Computed values

o-hafnium dioxide (Pca21), interstitial H atom, net spin 0 μB at charge +1 and 1 μB at charge 0 / DD-r²SCAN (remark: one charge is never the lowest (negative U); such values missed their lab check) / E(q = +1, R_eq of q = 0) − E(q = +1, R_eq of q = +1) 1.72 eV / Huang–Rhys S of the final charge state +1 after a vertical transition at the geometry of charge state 0 40 / energy of the effective phonon mode at charge +1, 1D configuration coordinate for the +1/0 transition 40 meV / energy of the effective phonon mode at charge 0, 1D configuration coordinate for the +1/0 transition 40 meV / PL FWHM (0 K, hole capture, initial charge 0) 0.72 eV